Relaxed structures from a DFT study of As on In's site near the interface of HfO2 on In-terminated InAs(001)

They can include metastable forms and reference structures, such as a clean host or a free molecule. Learned potentials proposed many of the starting structures, and made any amorphous part.

A periodic cell (As41H2Hf42In47O95, charge -2), relaxed in r2SCAN:
227
Lattice="12.2171 0 0 0 12.2171 0 -0.5656 0.4822 28.2393" pbc="T T T"
O 0.976 0.614 0.018
In 5.942 3.234 0.245
In 0.053 2.562 0.388
In 8.615 6.907 0.409
In 9.255 11.848 0.435
In 3.167 5.713 0.613
In 2.864 12.184 0.836
As 7.409 4.898 1.705
As 4.473 7.753 1.737
As 10.623 8.007 1.661
As 7.309 10.744 1.749
As 10.385 1.544 1.817
As 1.261 4.426 1.818
As 4.586 1.62 1.887
As 1.258 10.582 2.072
In 8.962 3.326 3.208
As 12.022 6.304 3.157
In 2.951 3.099 3.345
In 8.975 9.295 3.266
In 6.026 0.096 3.425
In 11.983 0.075 3.399
In 5.944 6.331 3.387
In 2.892 9.067 3.404
As 10.595 4.843 4.696
As 1.364 1.613 4.84
As 7.513 1.761 4.837
As 4.375 4.758 4.839
As 4.409 10.751 4.839
As 1.226 7.642 4.896
As 7.5 7.816 4.877
As 10.417 10.819 4.895
In -0.117 3.256 6.293
In 9.036 6.278 6.346
In 8.959 0.192 6.412
In 5.916 3.229 6.361
In 2.829 6.197 6.439
In 5.954 9.327 6.416
In 11.997 9.301 6.391
In 2.893 12.301 6.359
As 10.557 1.733 7.827
As 7.463 4.773 7.846
As 4.369 1.685 7.859
As 4.39 7.779 7.881
As 10.503 7.774 7.932
As 1.378 10.785 7.884
As 7.467 10.851 7.946
As 1.301 4.722 7.976
In 9.024 3.261 9.337
In -0.184 12.337 9.344
In 5.874 0.161 9.396
In 5.915 6.272 9.425
In 2.874 3.198 9.455
In -0.186 6.314 9.517
In 2.883 9.267 9.47
In 8.986 9.284 9.487
As 7.466 1.73 10.785
As 1.289 1.655 10.9
As 10.657 10.73 10.929
As 4.339 4.814 10.967
As 10.426 4.804 10.972
As 7.414 7.775 11.019
As 4.425 10.808 10.964
As 1.339 7.833 11.075
In 8.987 12.295 12.147
In 6.029 3.334 12.312
In 11.949 3.199 12.389
In 2.83 12.344 12.393
In 2.821 6.31 12.639
In 8.927 6.291 12.622
In 5.946 9.325 12.598
In -0.033 9.392 12.771
As 4.513 1.693 13.65
As 10.232 1.7 13.743
As 7.722 10.834 13.88
As 1.236 4.609 14.036
As 7.354 4.694 14.156
As 10.577 7.688 14.184
As 4.285 7.966 14.198
As 1.525 11.074 14.279
In 6.017 12.379 15.106
In 3.081 3.163 15.218
In 11.843 0.457 15.314
In 8.516 2.704 15.51
In 11.476 5.536 15.525
In 5.595 6.104 15.486
In 9.364 9.524 15.628
In 3.254 9.768 15.946
O 3.911 4.906 16.074
O 11.048 10.836 16.061
O 10.025 4.132 16.182
O 5.228 10.827 16.24
O 6.68 1.695 16.474
O 2.746 1.726 16.632
O -0.137 2.047 16.802
H 8.264 9.367 16.958
O 9.44 1.67 17.211
O 1.559 9.273 17.328
O 10.914 8.36 17.619
O 11.773 5.358 17.726
O 5.601 6.354 17.663
O 8.426 6.541 17.667
Hf -0.283 10.118 17.731
O 4.122 9.093 17.826
Hf 10.698 3.224 17.852
Hf 1.458 1.716 18.031
Hf 3.856 5.308 18.065
Hf 5.69 10.382 18.182
Hf 5.833 1.831 18.288
O 4.692 3.381 18.322
O 0.787 11.968 18.303
Hf 10.235 6.725 18.506
O 4.896 12.302 18.506
O 2.267 3.931 18.559
O 7.531 11.411 18.557
O 2.285 6.557 18.711
O 10.123 10.913 18.651
Hf 9.079 0.505 18.825
Hf 7.066 6.811 19
O 6.902 8.891 19.014
Hf 2.561 8.701 19.079
O 0.103 3.097 19.24
O 9.739 4.604 19.187
O 7.547 2.046 19.285
Hf 0.753 5.171 19.452
O 2.588 1.316 19.698
O 10.015 2.135 19.675
O 0.452 9.639 19.686
Hf 8.639 9.963 19.727
O 2.89 10.607 19.777
O 9.019 7.786 19.87
O 11.754 6.876 19.988
O 4.347 5.138 20.051
O 7.21 5.077 20.079
Hf 3.468 3.248 20.237
O 4.328 7.927 20.183
Hf 8.458 3.521 20.342
O 5.329 10.473 20.254
O 5.038 1.915 20.438
Hf 1.208 11.526 20.396
Hf 4.227 12.141 20.466
O 11.713 12.547 20.587
O 8.974 11.854 20.782
O 2.128 4.917 21.003
Hf 11.525 2.397 21.127
O 1.828 7.881 21.123
Hf -0.07 8.433 21.273
O 10.214 9.544 21.251
O -0.303 4.564 21.417
Hf 3.443 6.529 21.405
O 6.867 7.309 21.47
Hf 5.606 8.915 21.489
O 7.664 9.765 21.695
O 2.637 12.199 21.839
O 1.21 2.546 21.866
O 5.805 12.365 21.893
O 9.715 3.249 22.017
O 6.962 3.303 22.043
O 8.863 5.848 22.043
Hf 8.866 7.956 22.01
Hf 10.562 11.529 22.091
O 0.392 10.477 22.167
O 3.722 2.939 22.288
Hf 6.88 5.322 22.336
O 4.971 5.622 22.502
Hf 5.502 1.978 22.595
O 10.842 7.438 22.645
O 11.17 1.183 22.726
Hf 10.547 5.112 22.836
O 4.224 8.067 22.772
Hf 1.394 4.498 22.902
Hf 7.157 11.415 23.129
Hf 2.328 1.48 23.225
O 5.576 10.125 23.222
O 2.714 5.904 23.317
O 9.028 12.274 23.438
O 0.073 5.648 23.882
Hf 9.821 1.969 23.994
O 8.584 8.07 23.967
O 10.828 10.633 24.03
O 4.094 1.073 24.092
O 6.691 1.067 24.077
O 11.082 3.53 24.163
O 1.019 0.444 24.331
O 6.801 5.386 24.34
O 1.878 3.204 24.354
Hf 4.519 6.176 24.416
Hf 0.715 10.589 24.355
Hf 4.245 9.278 24.547
O 9.801 5.766 24.674
O 0.36 8.591 24.65
O 2.735 10.613 24.7
Hf 10.578 7.834 24.801
O 8.349 3.054 24.863
O 7.747 10.551 24.942
O 5.741 7.839 25.063
O 3.166 7.68 25.224
O 4.11 4.56 25.42
O 10.636 0.972 25.53
Hf 9.608 11.223 25.634
Hf 7.461 8.609 25.711
Hf 11.532 4.813 25.779
Hf 6.996 1.832 25.929
Hf 8.237 4.897 25.895
O 9.693 9.15 26.026
O 5.035 10.445 26.049
Hf 3.912 12.271 26
Hf 1.316 7.418 26.124
Hf 0.36 1.008 26.247
Hf 2.534 3.693 26.282
O 1.342 5.333 26.303
O 11.501 6.835 26.26
O 0.184 11.141 26.269
O 2.454 1.512 26.452
O 8.214 0.503 26.623
O 0.228 3.102 26.604
O 8.077 6.788 26.605
O 5.279 1.271 26.701
O 9.941 4.389 26.931
O 6.878 3.647 26.953
H 2.908 6.961 27.313
O 0.977 8.592 27.601
O 6.914 8.919 27.648
O 10.073 11.181 27.649
O 3.469 11.467 27.831
O 3.418 4.308 28.02
In -0.412 10.028 28.135
In 5.104 10.014 28.209

A periodic cell (As41H2Hf42In47O95, charge +2), relaxed in HSE06:
227
Lattice="12.2171 0 0 0 12.2171 0 -0.5656 0.4822 28.2393" pbc="T T T"
O 2.892 3.494 0.064
In 11.929 2.68 0.16
In 8.657 6.897 0.427
In 9.323 11.866 0.455
In 2.875 0.19 0.639
In 2.697 6.715 0.806
As 1.715 4.263 1.186
As 7.26 4.979 1.612
As 4.625 1.837 1.675
As 10.316 1.639 1.849
As 10.7 7.957 1.804
As 7.384 10.785 1.784
As 4.51 8.132 1.899
As 1.316 10.817 2.008
In 8.826 3.423 3.167
As 11.975 6.299 3.203
In 6.025 0.268 3.273
In 2.98 3.199 3.274
In 5.846 6.385 3.349
In 8.98 9.321 3.344
In 11.974 0.21 3.369
In 2.84 9.372 3.502
As 10.478 4.965 4.699
As 1.345 1.773 4.791
As 7.448 1.858 4.834
As 4.315 4.836 4.834
As 1.098 7.737 4.79
As 7.403 7.875 4.863
As 10.403 10.939 4.869
As 4.413 11.009 4.863
In 12.033 3.347 6.272
In 2.831 0.26 6.382
In 8.916 0.274 6.392
In 5.854 3.314 6.371
In 2.733 6.285 6.371
In 8.921 6.38 6.38
In 5.901 9.442 6.389
In 11.91 9.387 6.372
As 10.519 1.796 7.818
As 4.318 7.861 7.818
As 1.337 10.856 7.838
As 4.33 1.792 7.907
As 1.242 4.817 7.948
As 7.398 4.835 7.873
As 10.458 7.84 7.927
As 7.447 10.917 7.942
In 12.004 0.171 9.335
In 8.98 3.313 9.338
In 5.844 0.217 9.398
In 5.838 6.358 9.405
In 2.852 9.353 9.433
In 2.806 3.299 9.461
In 11.971 6.369 9.517
In 8.955 9.338 9.493
As 7.441 1.773 10.792
As 1.253 1.71 10.889
As 10.635 10.773 10.941
As 10.393 4.836 10.972
As 4.298 4.885 10.979
As 7.381 7.813 11.005
As 1.326 7.882 11.031
As 4.402 10.849 10.952
In 8.942 12.325 12.163
In 5.968 3.347 12.311
In 11.914 3.228 12.39
In 2.802 12.388 12.364
In 8.89 6.315 12.606
In 2.78 6.373 12.632
In 5.931 9.365 12.587
In -0.036 9.393 12.743
As 4.47 1.711 13.659
As 10.23 1.704 13.74
As 7.689 10.861 13.894
As 1.242 4.63 14.011
As 7.323 4.712 14.135
As 10.566 7.688 14.152
As 4.299 7.957 14.18
As 1.513 11.069 14.224
In 5.961 12.384 15.12
In 3.078 3.202 15.245
In 11.824 0.42 15.301
In 8.539 2.756 15.496
In 11.527 5.571 15.519
In 5.571 6.09 15.521
In 9.375 9.521 15.612
In 3.24 9.712 15.951
O 11.077 10.789 16.032
O 10.113 4.143 16.123
O 3.915 4.905 16.136
O 5.142 10.823 16.221
O 6.667 1.706 16.442
O 2.74 1.763 16.632
O -0.141 1.949 16.806
H 8.253 9.305 16.898
O 9.407 1.731 17.189
O 1.603 9.25 17.311
O 10.946 8.324 17.611
O 11.808 5.351 17.71
O 5.645 6.318 17.677
O 8.46 6.515 17.673
Hf -0.257 10.079 17.72
Hf 10.732 3.221 17.822
O 4.154 9.039 17.821
Hf 1.47 1.672 18.041
Hf 3.906 5.291 18.145
Hf 5.707 10.349 18.163
Hf 5.853 1.808 18.278
O 0.829 11.918 18.297
O 4.73 3.37 18.395
Hf 10.265 6.698 18.507
O 7.56 11.383 18.514
O 4.937 12.272 18.506
O 2.319 3.918 18.643
O 10.145 10.888 18.602
O 2.31 6.526 18.715
Hf 9.099 0.488 18.784
Hf 7.115 6.802 19.009
O 6.952 8.872 18.961
Hf 2.608 8.65 19.087
O 0.134 3.067 19.201
O 9.751 4.565 19.158
O 7.564 2.006 19.275
Hf 0.796 5.15 19.468
O 10.051 2.102 19.647
O 2.608 1.263 19.7
O 0.496 9.593 19.671
Hf 8.667 9.95 19.704
O 2.932 10.558 19.783
O 9.037 7.752 19.881
O 11.765 6.833 19.994
O 7.251 5.068 20.127
O 4.374 5.116 20.159
O 4.341 7.871 20.22
O 5.371 10.423 20.231
Hf 3.503 3.212 20.281
Hf 8.48 3.478 20.319
Hf 1.248 11.486 20.372
O 5.056 1.857 20.46
Hf 4.261 12.092 20.458
O 11.758 12.51 20.578
O 9.026 11.829 20.722
Hf 11.563 2.358 21.096
O 2.144 4.948 21.076
O 1.837 7.823 21.157
O 10.235 9.522 21.232
Hf -0.05 8.399 21.254
O -0.281 4.502 21.38
Hf 3.472 6.522 21.522
O 6.878 7.302 21.472
Hf 5.611 8.9 21.51
O 7.69 9.752 21.691
O 2.669 12.149 21.835
O 1.26 2.528 21.871
O 5.816 12.288 21.92
O 9.732 3.211 21.984
O 6.965 3.28 22.042
Hf 8.872 7.952 22.009
O 8.851 5.845 22.116
Hf 10.59 11.489 22.063
O 0.412 10.44 22.168
O 3.775 2.905 22.328
Hf 6.886 5.295 22.322
Hf 5.542 1.914 22.593
O 10.851 7.436 22.644
O 11.222 1.146 22.705
O 5.034 5.735 22.672
Hf 10.579 5.093 22.776
O 4.141 8.157 22.77
Hf 1.44 4.439 22.931
Hf 2.364 1.417 23.209
Hf 7.187 11.366 23.154
O 5.657 10.04 23.291
O 9.067 12.231 23.391
O 2.836 5.738 23.501
O 0.094 5.644 23.795
Hf 9.849 1.932 23.93
O 8.613 8.041 23.984
O 10.852 10.559 24.043
O 4.112 1.013 24.104
O 6.748 1.038 24.074
O 11.125 3.511 24.088
Hf 0.744 10.561 24.328
O 1.974 3.135 24.382
O 6.778 5.251 24.424
O 1.073 12.612 24.358
Hf 4.613 6.04 24.648
Hf 4.273 9.202 24.564
O 9.849 5.726 24.673
O 0.43 8.56 24.684
O 2.755 10.525 24.742
Hf 10.61 7.832 24.784
O 8.429 3.006 24.879
O 7.799 10.519 24.974
O 5.776 7.746 25.076
O 3.263 7.577 25.345
O 10.63 0.924 25.499
Hf 11.582 4.814 25.677
Hf 7.513 8.57 25.724
Hf 9.645 11.167 25.662
Hf 7.065 1.78 25.936
Hf 8.29 4.861 25.865
Hf 3.95 12.214 25.991
O 4.25 4.567 26.131
O 1.378 5.326 26.081
Hf 1.362 7.356 26.093
O 9.703 9.094 26.052
O 5.072 10.418 26.063
Hf 0.312 0.959 26.249
O 11.551 6.816 26.23
Hf 2.393 3.59 26.345
O 0.187 11.087 26.284
O 0.245 3.093 26.49
O 5.31 1.263 26.64
O 2.427 1.419 26.559
O 8.114 6.735 26.635
O 8.262 12.666 26.661
O 7.011 3.597 26.958
O 10.056 4.315 26.954
H 2.834 6.66 27.492
O 0.983 8.478 27.729
O 6.974 8.903 27.673
O 10.089 11.104 27.706
O 3.538 11.501 27.864
In 5.288 3.949 28.093
O 0.236 1.189 28.224
In -0.33 10.096 28.179
In 5.218 10.126 28.212

A periodic cell (As41H2Hf42In47O95, charge +1, net moment 1 μB), relaxed in HSE06:
227
Lattice="12.2171 0 0 0 12.2171 0 -0.5656 0.4822 28.2393" pbc="T T T"
O 0.844 0.722 0.023
In 11.94 2.743 0.202
In 5.875 3.285 0.198
In 8.589 6.884 0.416
In 9.295 11.864 0.455
In 2.85 0.146 0.694
In 2.683 6.605 0.813
As 7.347 4.909 1.713
As 10.654 7.933 1.681
As 1.145 4.671 1.792
As 7.355 10.775 1.799
As 10.362 1.591 1.866
As 4.548 1.697 1.919
As 4.528 8.041 1.875
As 1.313 10.728 2.041
In 8.861 3.315 3.225
In 2.894 3.236 3.288
As 11.94 6.232 3.252
In 8.99 9.272 3.292
In 5.968 0.129 3.422
In 11.995 0.135 3.39
In 5.877 6.335 3.374
In 2.889 9.285 3.492
As 1.361 1.697 4.82
As 10.523 4.778 4.764
As 1.238 7.649 4.841
As 7.47 1.749 4.877
As 4.348 4.778 4.857
As 7.458 7.816 4.871
As 10.427 10.844 4.873
As 4.421 10.851 4.97
In 12.081 3.222 6.348
In 2.853 0.184 6.402
In 8.956 0.179 6.413
In 5.885 3.24 6.374
In 2.816 6.214 6.437
In 8.977 6.299 6.369
In 11.967 9.297 6.356
In 5.957 9.322 6.453
As 4.349 1.733 7.92
As 10.533 1.702 7.871
As 7.427 4.775 7.875
As 4.371 7.782 7.9
As 10.493 7.778 7.925
As 1.351 10.789 7.859
As 1.275 4.753 7.978
As 7.477 10.849 7.977
In 8.994 3.253 9.349
In 5.864 0.163 9.407
In 5.891 6.281 9.449
In 12.027 12.309 9.371
In 2.833 3.239 9.483
In 11.997 6.316 9.525
In 2.874 9.3 9.455
In 8.992 9.271 9.504
As 7.452 1.721 10.805
As 1.269 1.658 10.905
As 4.315 4.831 11.002
As 10.405 4.793 10.973
As 1.336 7.839 11.048
As 7.41 7.769 11.03
As 10.648 10.713 10.972
As 4.417 10.809 10.965
In 8.949 12.272 12.179
In 5.986 3.3 12.322
In 11.924 3.189 12.388
In 2.82 12.347 12.379
In 2.795 6.336 12.643
In 8.916 6.275 12.617
In 5.95 9.335 12.596
In -0.022 9.354 12.766
As 4.485 1.673 13.666
As 10.223 1.683 13.734
As 7.706 10.815 13.917
As 1.239 4.598 14.007
As 7.335 4.685 14.129
As 10.572 7.662 14.168
As 4.297 7.949 14.177
As 1.506 11.054 14.235
In 5.985 12.359 15.124
In 3.081 3.171 15.229
In 11.816 0.422 15.31
In 8.532 2.73 15.498
In 11.525 5.547 15.514
In 5.588 6.085 15.491
In 9.396 9.471 15.671
In 3.232 9.721 15.949
O 11.065 10.796 16.034
O 10.094 4.133 16.112
O 3.914 4.902 16.062
O 5.138 10.821 16.223
O 6.677 1.694 16.434
O 2.7 1.727 16.596
O -0.159 1.97 16.794
H 8.216 9.312 16.912
O 9.405 1.721 17.189
O 1.574 9.271 17.307
O 5.624 6.329 17.637
O 10.91 8.35 17.589
O 11.785 5.373 17.685
O 8.438 6.538 17.658
Hf -0.275 10.107 17.733
Hf 10.709 3.228 17.823
O 4.128 9.058 17.809
Hf 1.45 1.692 18.027
Hf 3.868 5.297 18.072
Hf 5.677 10.368 18.179
Hf 5.842 1.821 18.272
O 4.698 3.368 18.316
O 0.79 11.943 18.304
Hf 10.24 6.721 18.503
O 7.534 11.397 18.521
O 4.914 12.293 18.497
O 2.282 3.927 18.556
O 10.116 10.899 18.608
O 2.294 6.545 18.692
Hf 9.077 0.5 18.796
Hf 7.083 6.813 18.99
O 6.913 8.888 18.984
O 9.744 4.586 19.143
Hf 2.577 8.684 19.082
O 0.108 3.092 19.199
O 7.555 2.031 19.264
Hf 0.772 5.164 19.436
O 10.03 2.122 19.644
O 2.605 1.306 19.675
O 0.465 9.615 19.673
Hf 8.636 9.966 19.719
O 2.901 10.596 19.761
O 9.016 7.782 19.865
O 4.353 5.133 20.05
O 11.751 6.854 19.978
O 7.239 5.084 20.086
Hf 3.481 3.229 20.225
O 4.325 7.927 20.197
O 5.34 10.463 20.242
Hf 8.466 3.504 20.316
O 5.052 1.898 20.425
Hf 1.216 11.498 20.395
Hf 4.235 12.134 20.457
O 11.73 12.526 20.591
O 9.001 11.848 20.733
O 2.135 4.908 20.991
Hf 11.531 2.377 21.104
O 1.827 7.858 21.107
O 10.213 9.537 21.238
Hf -0.069 8.416 21.26
O -0.298 4.535 21.399
Hf 3.451 6.518 21.419
O 6.869 7.315 21.472
Hf 5.604 8.913 21.503
O 7.664 9.771 21.699
O 1.213 2.527 21.841
O 2.638 12.178 21.82
O 5.792 12.352 21.914
O 9.714 3.242 21.987
O 6.965 3.296 22.027
Hf 8.865 7.963 22.011
O 8.869 5.865 22.056
Hf 10.561 11.513 22.081
O 0.387 10.448 22.171
O 3.723 2.908 22.273
Hf 6.892 5.315 22.316
O 4.99 5.622 22.523
Hf 5.507 1.969 22.596
O 11.161 1.172 22.709
O 10.849 7.456 22.656
Hf 10.55 5.098 22.809
O 4.214 8.063 22.789
Hf 1.408 4.466 22.88
Hf 2.322 1.46 23.213
O 5.576 10.106 23.24
Hf 7.137 11.41 23.165
O 2.72 5.886 23.316
O 9.022 12.249 23.415
O 0.071 5.631 23.829
Hf 9.816 1.947 23.976
O 8.597 8.065 23.977
O 4.077 1.062 24.103
O 6.696 1.071 24.091
O 11.069 3.517 24.137
O 10.834 10.625 24.055
O 1.022 0.428 24.349
O 1.87 3.162 24.328
O 6.865 5.348 24.342
Hf 4.509 6.157 24.43
Hf 0.717 10.599 24.36
Hf 4.255 9.256 24.563
O 9.822 5.744 24.689
O 0.377 8.599 24.715
O 2.735 10.581 24.716
Hf 10.583 7.837 24.801
O 8.378 3.022 24.91
O 7.745 10.539 24.972
O 5.75 7.822 25.069
O 3.184 7.653 25.29
O 4.13 4.554 25.434
O 10.621 0.95 25.524
Hf 11.578 4.824 25.709
Hf 7.476 8.581 25.721
Hf 9.599 11.199 25.656
Hf 8.232 4.881 25.868
Hf 6.998 1.817 25.96
O 9.683 9.131 26.04
Hf 3.898 12.256 25.994
Hf 1.335 7.385 26.115
O 5.027 10.442 26.063
O 1.365 5.355 26.175
O 11.525 6.828 26.248
Hf 0.332 1.028 26.27
Hf 2.532 3.689 26.289
O 0.226 11.136 26.317
O 2.419 1.456 26.517
O 0.259 3.148 26.596
O 8.082 6.755 26.633
O 8.22 0.488 26.669
O 5.277 1.246 26.69
O 6.885 3.642 26.971
O 10.032 4.337 26.976
H 2.813 6.685 27.483
O 6.916 8.904 27.669
O 10.077 11.138 27.689
O 0.977 8.477 27.763
O 3.492 11.498 27.864
O 3.352 4.081 28.001
In -0.346 10.102 28.161
In 5.175 10.126 28.208

A periodic cell (As41H2Hf42In47O95, charge +1, net moment 1 μB), relaxed in HSE06:
227
Lattice="12.2171 0 0 0 12.2171 0 -0.5656 0.4822 28.2393" pbc="T T T"
O 0.843 0.708 0.011
In 11.932 2.704 0.213
In 5.913 3.3 0.237
In 8.615 6.891 0.415
In 9.257 11.811 0.46
In 3.13 5.792 0.634
In 2.819 0.107 0.711
As 7.406 4.9 1.738
As 10.671 7.934 1.71
As 1.157 4.505 1.802
As 4.492 7.773 1.757
As 7.321 10.7 1.786
As 10.347 1.53 1.86
As 4.541 1.681 1.882
As 1.299 10.682 2.043
In 8.89 3.269 3.233
As 11.961 6.204 3.216
In 2.888 3.14 3.345
In 2.879 9.103 3.344
In 8.976 9.239 3.304
In 5.967 0.087 3.384
In 11.989 0.094 3.392
In 5.93 6.325 3.401
As 4.363 4.741 4.842
As 10.55 4.759 4.752
As 1.212 7.594 4.811
As 1.352 1.622 4.856
As 7.456 1.71 4.86
As 7.48 7.792 4.912
As 4.387 10.745 4.854
As 10.415 10.815 4.876
In 11.959 9.262 6.342
In 8.944 0.153 6.409
In 5.882 3.201 6.371
In 12.087 3.196 6.352
In 2.815 6.168 6.414
In 8.998 6.256 6.381
In 5.934 9.312 6.427
In 2.873 12.294 6.367
As 4.344 1.669 7.889
As 10.527 1.676 7.863
As 7.429 4.736 7.87
As 10.503 7.746 7.929
As 4.361 7.756 7.876
As 1.35 10.738 7.855
As 1.283 4.725 7.978
As 7.464 10.819 7.966
In 8.996 3.225 9.353
In 5.89 6.259 9.429
In -0.187 12.282 9.355
In 5.867 12.356 9.405
In 2.843 3.192 9.462
In 12.009 6.29 9.53
In 8.988 9.246 9.493
In 2.876 9.263 9.454
As 7.453 1.695 10.808
As 1.27 1.631 10.895
As 4.316 4.803 10.982
As 10.408 4.772 10.971
As 7.406 7.747 11.02
As 10.646 10.692 10.962
As 4.417 10.784 10.959
As 1.339 7.816 11.055
In 8.953 12.248 12.183
In 5.988 3.285 12.315
In 11.931 3.169 12.382
In 2.826 12.328 12.374
In 2.806 6.312 12.638
In 8.918 6.262 12.611
In 5.956 9.322 12.594
In -0.022 9.341 12.763
As 4.486 1.662 13.663
As 10.228 1.671 13.732
As 7.712 10.795 13.924
As 1.244 4.581 14.003
As 7.336 4.674 14.123
As 10.571 7.654 14.167
As 4.298 7.94 14.173
As 1.508 11.045 14.233
In 5.997 12.357 15.119
In 3.09 3.167 15.23
In 11.825 0.425 15.313
In 8.543 2.73 15.495
In 11.534 5.544 15.508
In 5.595 6.082 15.486
In 9.414 9.458 15.691
In 3.238 9.723 15.948
O 11.074 10.8 16.038
O 10.101 4.136 16.112
O 3.919 4.902 16.062
O 5.143 10.826 16.223
O 6.684 1.696 16.432
O 2.712 1.732 16.607
O -0.15 1.979 16.798
H 8.221 9.321 16.923
O 9.415 1.73 17.191
O 1.579 9.28 17.312
O 5.631 6.338 17.632
O 10.91 8.363 17.584
O 11.793 5.381 17.684
O 8.445 6.548 17.655
Hf -0.266 10.119 17.739
Hf 10.717 3.238 17.826
O 4.13 9.073 17.812
Hf 1.457 1.7 18.033
Hf 3.874 5.311 18.068
Hf 5.682 10.38 18.18
Hf 5.85 1.832 18.27
O 4.708 3.382 18.318
O 0.8 11.953 18.308
Hf 10.247 6.731 18.501
O 7.54 11.408 18.518
O 4.918 12.307 18.498
O 2.292 3.941 18.558
O 10.123 10.911 18.61
O 2.301 6.557 18.693
Hf 9.082 0.512 18.798
Hf 7.089 6.821 18.987
O 6.915 8.898 18.987
O 9.752 4.6 19.144
Hf 2.581 8.699 19.087
O 0.117 3.106 19.207
O 7.561 2.046 19.263
Hf 0.781 5.179 19.439
O 10.034 2.137 19.647
O 2.607 1.326 19.688
O 0.472 9.628 19.679
Hf 8.642 9.976 19.717
O 2.906 10.611 19.772
O 9.021 7.791 19.861
O 4.363 5.151 20.047
O 11.76 6.872 19.974
O 7.242 5.093 20.083
Hf 3.497 3.247 20.222
O 4.329 7.941 20.192
O 5.346 10.479 20.242
Hf 8.473 3.52 20.318
O 5.062 1.912 20.426
Hf 1.221 11.513 20.405
Hf 4.242 12.15 20.46
O 11.738 12.549 20.589
O 9.002 11.859 20.73
O 2.144 4.916 20.994
Hf 11.537 2.394 21.112
O 1.832 7.868 21.11
O 10.22 9.545 21.239
Hf -0.063 8.428 21.267
O -0.291 4.558 21.407
Hf 3.46 6.531 21.417
O 6.874 7.321 21.468
Hf 5.613 8.925 21.497
O 7.67 9.78 21.695
O 2.647 12.202 21.832
O 1.207 2.549 21.88
O 5.797 12.368 21.917
O 6.974 3.308 22.031
O 9.723 3.256 21.992
Hf 8.868 7.968 22.006
O 8.873 5.867 22.055
Hf 10.561 11.531 22.079
O 0.39 10.473 22.166
O 3.733 2.921 22.275
Hf 6.895 5.327 22.323
O 4.991 5.632 22.532
Hf 5.518 1.982 22.602
O 10.848 7.452 22.648
O 11.164 1.184 22.711
Hf 10.557 5.112 22.82
O 4.227 8.072 22.779
Hf 1.409 4.485 22.886
Hf 2.345 1.482 23.221
O 5.579 10.119 23.232
Hf 7.143 11.421 23.166
O 2.724 5.898 23.313
O 9.018 12.275 23.404
O 0.082 5.642 23.853
Hf 9.817 1.968 23.973
O 8.592 8.07 23.97
O 10.829 10.659 24.042
O 4.091 1.086 24.123
O 6.698 1.08 24.1
O 11.077 3.532 24.148
O 6.873 5.356 24.346
O 1.04 0.468 24.352
O 1.904 3.211 24.367
Hf 4.495 6.191 24.43
Hf 0.714 10.624 24.357
Hf 4.246 9.283 24.554
O 9.822 5.751 24.694
O 0.354 8.627 24.669
O 2.734 10.616 24.713
Hf 10.581 7.849 24.795
O 8.376 3.029 24.919
O 7.748 10.552 24.968
O 5.742 7.838 25.069
O 3.163 7.689 25.232
O 10.617 0.978 25.527
O 4.122 4.591 25.474
Hf 11.578 4.845 25.732
Hf 7.476 8.593 25.718
Hf 9.607 11.216 25.658
Hf 8.234 4.891 25.871
Hf 7.003 1.821 25.967
O 9.678 9.144 26.025
Hf 3.903 12.272 26.018
Hf 1.309 7.464 26.132
O 5.018 10.446 26.073
O 11.515 6.849 26.244
Hf 0.335 1.062 26.252
Hf 2.529 3.728 26.298
O 1.362 5.38 26.269
O 0.194 11.188 26.28
O 2.444 1.52 26.546
O 0.264 3.163 26.603
O 8.088 6.765 26.631
O 8.22 0.488 26.674
O 5.283 1.259 26.714
O 6.876 3.652 26.976
O 10.032 4.343 26.985
H 2.9 7.005 27.33
O 0.962 8.61 27.632
O 6.924 8.897 27.667
O 10.069 11.126 27.688
O 3.478 11.492 27.867
O 3.367 4.372 28.072
In -0.33 10.12 28.125
In 5.117 10.036 28.209
